First-principles data

Compound	Case	Functional	Bader charge of Ge (ground state) [e]	Change in the Bader charge of Ge (from the perfect crystal) [e]
α-germanium	substitutional S dopant complexed with a Ge vacancy (S_Ge–V_Ge), at the measured lattice, charge -2, atom: Ge with 1 S at 2.41 Å and 3 Ge at 2.45 to 2.48 Å, 2.4 Å from the defect	DFT (r2SCAN)	0.24	0.24